Simulation summary

RbCrSnSe4 [Pm] was studied in DFT (r2SCAN), where its largest spin moment on one atom equals 3.047 μB.
An Au dopant on a Pt site (AuPt) in TiPtSi [P6_3mc] (1/12 substitution) was studied in optB88-vdW, where its density of states within about 0.4 eV of the Fermi level equals 0.478 states/eV per atom.
Within DFT (PBEsol), a neutral F-site vacancy (VF) (6-fold site) in Fr3LuF6 [I4/m] (30-atom cell, chemical potentials of the pure elements) (remark: doubtful) is found to have a formation energy of 6.10 eV.
A Pt dopant on a Cu site (PtCu) in MgNi2Cu3 [C2/m] (1/18 substitution) was studied in DFT (PBEsol), where its density of states within about 0.4 eV of the Fermi level equals 0.667 states/eV per atom.